Q: What does r2SCAN+U give for cubic La$_{2}$Fe$_{2}$O$_{7}$ (No. 227)?
A: The wavelength of the dip in reflectivity is 740 nm and the reflectivity at the dip wavelength is 12 %.